First-principles data

Within HSE06 hybrid DFT, RuCa₂AsO₆ [C2/m] (remark: doubtful: it includes the strain energy of another functional's geometry) is found to have a formation energy per atom of -1.99 eV per atom.
CaMgZnSi2 [I-4m2] was studied in mBEEF, where its formation energy per atom equals -0.28 eV per atom.
the bismuth nickel oxide BiNiO₃ [R3̄c] was studied in WC, where its formation energy per atom equals -1.01 eV per atom.
intermetallic CdNi₂Al [P4/mmm] was studied in SevenNet-l3i5 (machine-learned potential), where its formation energy per atom equals -0.35 eV per atom.
Ge₃Sc₂Se₃Te₃ [R3m] was studied in DFT-LDA (remark: doubtful: it includes the strain energy of another functional's geometry), where its formation energy per atom equals -0.79 eV per atom.
Within GGA-PBEsol, ZrTi5Ga2O2 [Amm2] is found to have a formation energy per atom of -1.43 eV per atom.
Within GGA-PBEsol, the cesium tungsten oxide Cs₂WO₃ [P6̄2c] is found to have a formation energy per atom of -1.81 eV per atom.
the magnesium indium fluoride MgInF₅ [C2/c] was studied in HSE06 hybrid DFT, where its formation energy per atom equals -3.09 eV per atom.
Within r2SCAN meta-GGA, the cadmium mercury telluride Cd₆HgTe₇ [R3m] is found to have a formation energy per atom of -0.51 eV per atom.
In the lab, La3S4 (I-43d) shows a formation enthalpy of -401 kcal/mol (298 K). Th3P4-type La₃S₄ was studied in r2SCAN meta-GGA (remark: doubtful: it includes the strain energy of another functional's geometry), where its formation energy per atom equals -2.47 eV per atom.
Within HSE06 hybrid DFT, the titanium niobium molybdenum silicide Ti₂NbMoSi₄ [Pmmm] (remark: doubtful: it includes the strain energy of another functional's geometry) is found to have a formation energy per atom of -0.45 eV per atom.
Within mBEEF, the tantalum phosphide TaP [I4₁md] is found to have a formation energy per atom of -0.88 eV per atom.